DFT results

r²SCAN run on Pd5In2Ge (Pbam), Si substituting for In, 1 in 8 finished: a-axis lattice constant = 5.717 Å, lattice parameter b = 10.86 Å, unit-cell edge length c = 4.141 Å, average distance from the dopant site to its 10 nearest neighbors = 2.686 Å, per-atom volume change ΔV/V_0 = -0.815 %
SG4 run on triclinic CdZnHgSSe₂ (P1, #1) finished: volume per atom = 25 Å³ per atom